Relaxed structures from a DFT study of H2 adsorbed on Al/Ir-terminated IrAl(110) precovered with 8.8 CH3 per nm²

They can include metastable forms and reference structures, such as a clean host or a free molecule. Learned potentials proposed many of the starting structures, and made any amorphous part.

A slab (Al32C9H29Ir32), relaxed in rev-vdW-DF2 with the first 32 atoms held:
102
Lattice="10.4141 0 0 -3.4714 9.8185 0 0 0 25" pbc="T T F"
Ir 0.868 1.227 6
Al 3.471 1.227 6
Ir 6.075 1.227 6
Al 8.678 1.227 6
Al 0 3.682 6
Ir 2.603 3.682 6
Al 5.207 3.682 6
Ir 7.81 3.682 6
Ir -0.868 6.136 6
Al 1.736 6.136 6
Ir 4.339 6.136 6
Al 6.943 6.136 6
Al -1.736 8.591 6
Ir 0.868 8.591 6
Al 3.471 8.591 6
Ir 6.075 8.591 6
Al 0 0 8.126
Ir 2.603 0 8.126
Al 5.207 0 8.126
Ir 7.81 0 8.126
Ir -0.868 2.455 8.126
Al 1.736 2.455 8.126
Ir 4.339 2.455 8.126
Al 6.943 2.455 8.126
Al -1.736 4.909 8.126
Ir 0.868 4.909 8.126
Al 3.471 4.909 8.126
Ir 6.075 4.909 8.126
Ir -2.603 7.364 8.126
Al 0 7.364 8.126
Ir 2.603 7.364 8.126
Al 5.207 7.364 8.126
Ir 0.857 1.239 10.202
Ir 6.109 1.201 10.194
Ir 7.806 3.691 10.207
Ir 4.322 6.145 10.196
Ir 0.861 8.591 10.21
Ir 6.078 8.59 10.187
Al 3.483 1.222 10.29
Al 8.683 1.23 10.291
Al 0.005 3.698 10.326
Ir 2.6 3.678 10.255
Al 5.217 3.674 10.282
Ir -0.857 6.132 10.257
Al 1.721 6.122 10.327
Al 6.932 6.137 10.294
Al -1.738 8.603 10.301
Al 3.469 8.585 10.292
Ir 4.377 2.443 12.346
Al -0.002 0.015 12.386
Ir 2.622 0.019 12.403
Ir 7.803 0.003 12.371
Al 1.725 2.423 12.389
Ir 9.541 2.448 12.406
Al 6.953 2.45 12.405
Al 3.507 4.932 12.361
Ir 6.071 4.885 12.383
Al 8.636 4.904 12.388
Al -0.006 7.397 12.395
Ir 2.609 7.354 12.41
Al 5.195 7.364 12.377
Ir 7.753 7.4 12.378
Al 1.742 9.804 12.405
Ir 0.876 4.885 12.525
H 2.63 3.202 14.246
C -0.208 5.744 14.239
C 1.862 3.996 14.309
C 5.062 1.991 14.381
H -1.252 5.433 14.435
H -0.272 6.844 14.389
C 2.362 0.304 14.538
C 5.567 5.101 14.489
C 7.666 7.438 14.529
C 4.782 9.509 14.465
C 9.318 2.569 14.553
C 2.532 7.412 14.565
H 5.023 0.932 14.692
H 6.065 2.355 14.67
H 9.216 0.104 14.789
H 4.655 4.57 14.79
H 2.365 4.82 14.84
H 5.47 6.138 14.833
H 4.753 8.462 14.787
H 1.334 0.141 14.888
H 2.674 1.296 14.88
H 8.349 2.199 14.908
H -0.977 3.588 14.93
H 7.537 6.426 14.921
H -1.829 7.859 14.942
H 6.836 8.043 14.921
H 7.469 0.22 15.029
H -0.322 1.946 15.027
H 4.358 2.529 15.035
H 1.062 3.612 14.951
H 6.399 4.647 15.048
H 1.662 6.879 14.955
H 3.425 6.937 14.998
H 2.494 8.438 14.95
H 0.354 5.399 15.113
H -0.468 9.389 15.052
H 8.452 4.474 17.233
H 8.222 5.19 17.219

A slab (Al32C9H29Ir32), relaxed in rev-vdW-DF2 with the first 32 atoms held:
102
Lattice="10.4141 0 0 -3.4714 9.8185 0 0 0 25" pbc="T T F"
Ir 0.868 1.227 6
Al 3.471 1.227 6
Ir 6.075 1.227 6
Al 8.678 1.227 6
Al 0 3.682 6
Ir 2.603 3.682 6
Al 5.207 3.682 6
Ir 7.81 3.682 6
Ir -0.868 6.136 6
Al 1.736 6.136 6
Ir 4.339 6.136 6
Al 6.943 6.136 6
Al -1.736 8.591 6
Ir 0.868 8.591 6
Al 3.471 8.591 6
Ir 6.075 8.591 6
Al 0 0 8.126
Ir 2.603 0 8.126
Al 5.207 0 8.126
Ir 7.81 0 8.126
Ir -0.868 2.455 8.126
Al 1.736 2.455 8.126
Ir 4.339 2.455 8.126
Al 6.943 2.455 8.126
Al -1.736 4.909 8.126
Ir 0.868 4.909 8.126
Al 3.471 4.909 8.126
Ir 6.075 4.909 8.126
Ir -2.603 7.364 8.126
Al 0 7.364 8.126
Ir 2.603 7.364 8.126
Al 5.207 7.364 8.126
Ir 0.857 1.239 10.203
Ir 6.109 1.201 10.194
Ir 7.805 3.691 10.206
Ir 4.323 6.145 10.196
Ir 0.861 8.59 10.21
Ir 6.078 8.59 10.187
Al 3.483 1.222 10.291
Al 8.684 1.23 10.291
Al 0.004 3.698 10.326
Ir 2.599 3.678 10.255
Al 5.217 3.674 10.282
Ir -0.857 6.133 10.257
Al 1.721 6.121 10.326
Al 6.932 6.137 10.294
Al -1.738 8.603 10.301
Al 3.47 8.585 10.292
Ir 4.377 2.443 12.346
Al -0.002 0.016 12.386
Ir 2.622 0.019 12.403
Ir 7.803 0.003 12.371
Al 1.725 2.423 12.39
Ir 9.541 2.448 12.406
Al 6.952 2.45 12.404
Al 3.507 4.931 12.361
Ir 6.071 4.885 12.384
Al 8.636 4.904 12.387
Al -0.005 7.397 12.395
Ir 2.609 7.353 12.41
Al 5.195 7.364 12.377
Ir 7.753 7.401 12.377
Al 1.742 9.804 12.406
Ir 0.876 4.885 12.524
H 2.616 3.186 14.247
C -0.205 5.748 14.239
C 1.855 3.989 14.307
C 5.061 1.99 14.381
H -1.25 5.44 14.434
H -0.267 6.849 14.388
C 2.365 0.3 14.539
C 5.571 5.098 14.49
C 7.665 7.439 14.528
C 4.781 9.511 14.466
C 9.305 2.576 14.552
C 2.537 7.407 14.566
H 5.024 0.931 14.691
H 6.063 2.356 14.671
H 9.214 0.109 14.789
H 4.661 4.564 14.792
H 2.369 4.808 14.836
H 5.473 6.134 14.836
H 4.755 8.464 14.788
H 1.337 0.14 14.889
H 2.681 1.29 14.881
H 8.336 2.202 14.904
H -0.997 3.596 14.93
H 7.533 6.427 14.919
H -1.828 7.857 14.941
H 6.837 8.045 14.921
H 7.466 0.219 15.028
H -0.334 1.957 15.03
H 4.356 2.526 15.035
H 1.053 3.614 14.951
H 6.405 4.644 15.049
H 1.671 6.869 14.956
H 3.433 6.935 14.996
H 2.496 8.432 14.952
H 0.357 5.403 15.112
H -0.467 9.383 15.052
H 8.301 5.402 17.178
H 8.512 4.698 17.337

A slab (Al32C9H29Ir32), relaxed in rev-vdW-DF2 with the first 32 atoms held:
102
Lattice="10.4141 0 0 -3.4714 9.8185 0 0 0 25" pbc="T T F"
Ir 0.868 1.227 6
Al 3.471 1.227 6
Ir 6.075 1.227 6
Al 8.678 1.227 6
Al 0 3.682 6
Ir 2.603 3.682 6
Al 5.207 3.682 6
Ir 7.81 3.682 6
Ir -0.868 6.136 6
Al 1.736 6.136 6
Ir 4.339 6.136 6
Al 6.943 6.136 6
Al -1.736 8.591 6
Ir 0.868 8.591 6
Al 3.471 8.591 6
Ir 6.075 8.591 6
Al 0 0 8.126
Ir 2.603 0 8.126
Al 5.207 0 8.126
Ir 7.81 0 8.126
Ir -0.868 2.455 8.126
Al 1.736 2.455 8.126
Ir 4.339 2.455 8.126
Al 6.943 2.455 8.126
Al -1.736 4.909 8.126
Ir 0.868 4.909 8.126
Al 3.471 4.909 8.126
Ir 6.075 4.909 8.126
Ir -2.603 7.364 8.126
Al 0 7.364 8.126
Ir 2.603 7.364 8.126
Al 5.207 7.364 8.126
Ir 0.867 1.234 10.21
Ir 7.796 3.689 10.203
Ir -0.866 6.134 10.187
Ir 4.329 6.139 10.206
Ir 0.855 8.603 10.196
Ir 6.111 8.568 10.194
Al 3.481 1.246 10.326
Ir 6.077 1.233 10.254
Al 8.688 1.218 10.29
Al -0.012 3.68 10.301
Ir 2.61 3.673 10.257
Al 5.193 3.673 10.326
Al 1.732 6.146 10.294
Al 6.942 6.131 10.291
Al -1.73 8.595 10.292
Al 3.482 8.585 10.282
Ir 4.363 9.788 12.344
Al 0.016 -0.001 12.407
Al 1.701 2.448 12.396
Ir 9.533 2.431 12.403
Al 6.968 2.476 12.391
Ir 6.078 4.918 12.406
Al 8.662 4.906 12.387
Ir 0.814 4.951 12.379
Al 3.461 4.951 12.386
Al -0.004 7.374 12.377
Ir 2.624 7.377 12.385
Al 5.214 7.357 12.404
Ir 7.805 7.37 12.371
Ir -0.856 9.817 12.41
Al 1.726 9.778 12.36
Ir 4.363 2.456 12.523
H 6.551 1.387 14.243
C 3.189 3.181 14.241
C 5.539 1.832 14.302
H 2.132 2.87 14.391
H 3.131 4.269 14.438
C 5.029 9.295 14.376
C 9.18 2.582 14.538
C 0.75 5.019 14.53
C -2.164 7.047 14.464
C 2.278 7.765 14.496
C 2.556 0.04 14.567
C 5.879 5.098 14.552
H 5.016 8.229 14.668
H 6.019 9.679 14.683
H 4.944 1.069 14.83
H 8.175 6.002 14.788
H -1.183 7.416 14.785
H 1.267 7.52 14.846
H 2.489 8.799 14.797
H 8.35 1.955 14.88
H 8.989 3.605 14.888
H 0.656 4.011 14.941
H 4.951 4.658 14.931
H 1.661 5.475 14.925
H -0.096 5.601 14.922
H 5.915 6.136 14.904
H 2.778 1.034 14.958
H 5.619 2.711 14.951
H 6.716 4.569 15.031
H 2.981 7.122 15.049
H 7.495 7.615 15.028
H -0.173 9.168 14.992
H -1.896 9.557 14.956
H 4.294 9.786 15.033
H -0.329 2.223 15.052
H 3.704 2.764 15.112
H 2.481 9.743 17.284
H 6.144 0.611 17.52

A slab (Al32C9H29Ir32), relaxed in rev-vdW-DF2 with the first 32 atoms held:
102
Lattice="10.4141 0 0 -3.4714 9.8185 0 0 0 25" pbc="T T F"
Ir 0.868 1.227 6
Al 3.471 1.227 6
Ir 6.075 1.227 6
Al 8.678 1.227 6
Al 0 3.682 6
Ir 2.603 3.682 6
Al 5.207 3.682 6
Ir 7.81 3.682 6
Ir -0.868 6.136 6
Al 1.736 6.136 6
Ir 4.339 6.136 6
Al 6.943 6.136 6
Al -1.736 8.591 6
Ir 0.868 8.591 6
Al 3.471 8.591 6
Ir 6.075 8.591 6
Al 0 0 8.126
Ir 2.603 0 8.126
Al 5.207 0 8.126
Ir 7.81 0 8.126
Ir -0.868 2.455 8.126
Al 1.736 2.455 8.126
Ir 4.339 2.455 8.126
Al 6.943 2.455 8.126
Al -1.736 4.909 8.126
Ir 0.868 4.909 8.126
Al 3.471 4.909 8.126
Ir 6.075 4.909 8.126
Ir -2.603 7.364 8.126
Al 0 7.364 8.126
Ir 2.603 7.364 8.126
Al 5.207 7.364 8.126
Ir 0.861 1.226 10.21
Ir 6.078 1.226 10.187
Ir 2.637 3.656 10.194
Ir 7.799 3.693 10.203
Ir 4.333 6.146 10.206
Ir 0.852 8.599 10.197
Al 3.469 1.22 10.291
Al 8.676 1.239 10.301
Al 0.012 3.677 10.29
Al 5.212 3.684 10.29
Ir -0.872 6.132 10.255
Al 1.745 6.129 10.282
Al 6.947 6.152 10.326
Al -1.75 8.576 10.327
Al 3.461 8.592 10.294
Ir 6.086 8.588 10.257
Ir 0.905 4.898 12.346
Al -0.005 0.034 12.396
Al 5.196 0.001 12.377
Ir 7.753 0.036 12.379
Al 1.741 2.44 12.406
Ir -0.85 2.474 12.403
Ir 4.33 2.458 12.369
Al 6.94 2.471 12.387
Al 3.48 4.904 12.403
Ir 6.067 4.903 12.406
Al 8.667 4.878 12.391
Ir 2.599 7.34 12.385
Al 0.035 7.386 12.36
Al 5.164 7.359 12.386
Ir -0.862 9.808 12.41
Ir 7.817 7.34 12.525
H -0.869 5.623 14.246
C 6.743 8.208 14.242
C -1.621 6.435 14.306
C 1.589 4.44 14.38
H 5.699 7.899 14.44
H 6.683 9.308 14.39
C 7.667 0.074 14.53
C 4.786 2.145 14.461
C 9.308 2.752 14.539
C 2.111 7.544 14.494
C 2.549 0.035 14.566
C 5.825 5.032 14.551
H 1.553 3.38 14.688
H 2.59 4.806 14.671
H 4.766 1.098 14.784
H 5.746 2.566 14.783
H 1.204 7.006 14.798
H -1.094 7.247 14.833
H 2.01 8.579 14.842
H 8.586 0.498 14.941
H 6.837 0.678 14.922
H 8.279 2.594 14.888
H -0.789 3.742 14.883
H 4.858 4.65 14.901
H 5.927 6.054 14.93
H 4.07 8.882 14.925
H 2.504 1.06 14.954
H 3.998 2.667 15.026
H 6.603 4.421 15.032
H 0.882 4.973 15.034
H 7.988 6.071 14.953
H 2.949 7.093 15.048
H -1.785 9.312 14.957
H -0.024 9.385 14.992
H -0.468 2.015 15.051
H 7.31 7.864 15.113
H 7.195 2.34 17.399
H 6.498 2.621 17.418

A slab (Al32C9H29Ir32), relaxed in rev-vdW-DF2 with the first 32 atoms held:
102
Lattice="10.4141 0 0 -3.4714 9.8185 0 0 0 25" pbc="T T F"
Ir 0.868 1.227 6
Al 3.471 1.227 6
Ir 6.075 1.227 6
Al 8.678 1.227 6
Al 0 3.682 6
Ir 2.603 3.682 6
Al 5.207 3.682 6
Ir 7.81 3.682 6
Ir -0.868 6.136 6
Al 1.736 6.136 6
Ir 4.339 6.136 6
Al 6.943 6.136 6
Al -1.736 8.591 6
Ir 0.868 8.591 6
Al 3.471 8.591 6
Ir 6.075 8.591 6
Al 0 0 8.126
Ir 2.603 0 8.126
Al 5.207 0 8.126
Ir 7.81 0 8.126
Ir -0.868 2.455 8.126
Al 1.736 2.455 8.126
Ir 4.339 2.455 8.126
Al 6.943 2.455 8.126
Al -1.736 4.909 8.126
Ir 0.868 4.909 8.126
Al 3.471 4.909 8.126
Ir 6.075 4.909 8.126
Ir -2.603 7.364 8.126
Al 0 7.364 8.126
Ir 2.603 7.364 8.126
Al 5.207 7.364 8.126
Ir 0.861 1.226 10.21
Ir 6.078 1.226 10.187
Ir 2.638 3.656 10.194
Ir 7.799 3.694 10.202
Ir 4.334 6.146 10.206
Ir 0.852 8.599 10.197
Al 3.469 1.22 10.291
Al 8.676 1.239 10.301
Al 0.012 3.676 10.29
Al 5.212 3.685 10.291
Ir -0.872 6.133 10.255
Al 1.745 6.129 10.282
Al 6.947 6.153 10.326
Al -1.75 8.576 10.327
Al 3.461 8.592 10.294
Ir 6.086 8.587 10.257
Ir 0.904 4.897 12.346
Al -0.005 0.034 12.395
Al 5.196 0.001 12.377
Ir 7.753 0.036 12.378
Al 1.741 2.44 12.406
Ir -0.85 2.474 12.402
Ir 4.33 2.458 12.369
Al 6.94 2.471 12.386
Al 3.48 4.905 12.404
Ir 6.068 4.903 12.406
Al 8.667 4.878 12.39
Ir 2.599 7.34 12.385
Al 0.035 7.386 12.361
Al 5.165 7.359 12.386
Ir -0.862 9.809 12.41
Ir -2.596 7.34 12.525
H -0.856 5.639 14.247
C 6.741 8.205 14.242
C -1.615 6.443 14.308
C 1.589 4.438 14.38
H 5.697 7.894 14.439
H 6.677 9.305 14.39
C 7.668 0.075 14.529
C 4.787 2.144 14.461
C 9.304 2.757 14.537
C 2.112 7.544 14.495
C 2.543 0.042 14.566
C 5.834 5.028 14.552
H 1.553 3.378 14.688
H 2.59 4.804 14.671
H 4.765 1.097 14.784
H 5.748 2.562 14.781
H 1.206 7.004 14.799
H -1.098 7.261 14.836
H 2.01 8.579 14.842
H 8.586 0.5 14.94
H 6.836 0.676 14.921
H 8.276 2.595 14.887
H -0.798 3.748 14.88
H 4.867 4.648 14.904
H 5.939 6.049 14.932
H 4.072 8.882 14.924
H 2.504 1.068 14.952
H 4.002 2.669 15.026
H 6.612 4.415 15.031
H 0.882 4.971 15.035
H 7.997 6.071 14.953
H 2.951 7.094 15.049
H -1.795 9.325 14.957
H -0.033 9.387 14.994
H -0.47 2.023 15.051
H 7.307 7.862 15.113
H 6.385 2.505 17.381
H 7.104 2.308 17.472
